Simulation summary

PBEsol+U predicts that palladium replacing zinc (PdZn) in B3 zinc monoxide (1 in 16) (remark: doubtful: the cell's symmetry or starting geometry may have kept it from a lower structure) has a computed energy of the lowest unoccupied state relative to the highest occupied state of 0.000 eV.

revPBE0 gives a neutral vacant oxygen site (VO) (3-fold site) in BaFeS₂O₈ (No. 147) (36-atom cell) a computed energy of the lowest unoccupied state relative to the highest occupied state of 4.698 eV, a net spin magnetic moment per cell of 12 Bohr magnetons and a maximum site-projected spin moment of 3.578 Bohr magnetons.

HSE12 predicts that Rb₂RhF₆ (No. 164) has a computed energy of the lowest unoccupied state relative to the highest occupied state of 2.933 eV and a maximum site-projected spin moment of 0.826 Bohr magnetons.

rVV10 gives I substituting for Se in WMoS3Se (P-3m1) (1 in 6) (remark: doubtful: the moment doesn't fit the electron count, so bands are partly filled on this k-mesh) a computed energy of the lowest unoccupied state relative to the highest occupied state of 0.000 eV.

DFT-HSE06 predicts that platinum replacing silver (PtAg) (site 1 of 2) in Ag₂HgGeTe₄ (No. 82) (1 in 8) has a computed energy of the lowest unoccupied state relative to the highest occupied state of 0.000 eV.

DFT-HSE06 gives phosphorus replacing selenium (PSe) (site 2 of 4) in Zn₇S₃Se₄ (No. 160) (1 in 12) a computed energy of the lowest unoccupied state relative to the highest occupied state of 0.000 eV.

DD-r²SCANH predicts that nickel replacing lithium (NiLi) in cation-ordered rock-salt trilithium niobate (1 in 12) has a computed energy of the lowest unoccupied state relative to the highest occupied state of 2.534 eV, a net spin magnetic moment per cell of 1 Bohr magnetons and a maximum site-projected spin moment of 0.984 Bohr magnetons.

DD-r²SCANH gives calcium replacing copper (CaCu) (site 1 of 5) in Cu₂WO₄ (No. 2) (1 in 8) a computed energy of the lowest unoccupied state relative to the highest occupied state of 1.155 eV and a net spin magnetic moment per cell of 1 Bohr magnetons.

rSCAN gives a neutral vacant beryllium site (VBe) in BeHg₃Se₂Te₂ (No. 25) (32-atom cell) a computed energy of the lowest unoccupied state relative to the highest occupied state of 0.000 eV.

HISS predicts that a nanosheet of PdCo₂Ta₄Se₁₂ (remark: doubtful: the moment doesn't fit the electron count, so bands are partly filled on this k-mesh) has a computed energy of the lowest unoccupied state relative to the highest occupied state of 0.000 eV and a maximum site-projected spin moment of 0.185 Bohr magnetons.

HSE12 predicts that iodine replacing bromine (IBr) (site 2 of 2) in Pb₄AsSbBr₂ (No. 10) (1 in 8) has a computed energy of the lowest unoccupied state relative to the highest occupied state of 0.050 eV.

DFT-HSE06 gives a neutral vacant indium site (VIn) in InGa₃N₂As₂ (No. 156) (32-atom cell) a computed energy of the lowest unoccupied state relative to the highest occupied state of 0.000 eV.